## Ga2InScO6 (Cm)
LDA results
electron effective mass: 0.25 m₀

## ordered Al0.625In0.125Ga0.25Sb0.25As0.75 (Pm), +2% strain along [010], no Poisson relaxation
r2SCAN+rVV10 results
remark: doubtful
electron effective mass: 0.10 m₀

## silica (Fddd), (001) biaxial strain, ε∥ = +1%, ε⊥ = 0
PBEsol results
electron effective mass: 0.52 m₀
measured: SiO2 (amorphous): electron mass 0.5 m_e (film, tunnelling effective mass, thermally grown thin oxide, Fowler-Nordheim tunnelling)

## LuAlO3 (P3m1)
PBE+D3(BJ) results
electron effective mass: 0.37 m₀

## silicon carbide (P-6m2), ε_biax = +2.4% in the (0001) plane
r2SCAN+rVV10 results
electron effective mass: 0.40 m₀
measured: unstrained SiC (α, P63mc): electron mass 0.6 m_e (averaged effective mass)

## ordered Ge0.5Si0.5O2 (F-43m), in the unit cell of SnSiO4
PBEsol results
electron effective mass: 0.35 m₀

## AlB3N4 (P-4m2), ε_biax = +3% in the (110) plane
SCAN results
electron effective mass: 0.47 m₀

## zinc sulfide (P3m1), ε_biax = -2.4% in the (0001) plane
PBE results
electron effective mass: 0.17 m₀
measured: unstrained ZnS (hexagonal (C6v)): electron mass 0.28 m_e (single crystal)